Calculated properties

Formula; Case; Functional; Remark; Result
gaseous ZnEt2(OH2); name: aquadiethylzinc; r²SCAN-D4//ωB97X-D3(BJ); "not checked against measurements; the ion is at best metastable"; anion vertical detachment energy (the anion is in loosely held pieces) 0.74 eV
gaseous HfEtCl; name: chloro(ethyl)hafnium; ωB97M-V//ωB97X-D3(BJ); not checked against measurements; anion vertical detachment energy 0.84 eV